Computed values

compound  case  theory  remark  ¹⁷O C_Q [MHz]  EFG asymmetry parameter η
amorphous In-Zn oxide (In:Zn = 1:3)  O atom (of a hydroxyl; neighbours Zn at 1.94 Å (which has 4 O), Zn at 2.14 Å (5 O), In at 2.45 Å (4 O); H at 0.977 Å; 0.98 Å from the defect) at interstitial H (charge -1; as a hydroxyl; nearest metals Zn at 2.4 Å, Zn at 2.9 Å, In at 2.9 Å, Zn at 2.9 Å and In at 3.0 Å)  HSE06 on r2SCAN geometries  such values missed their lab check; a learned potential made the glass; it may ionize in a larger cell; metals trap two of the electrons, and in HSE06 such forms are almost never as stable as charge +1; includes a lasting rearrangement of the glass  -5.96  0.32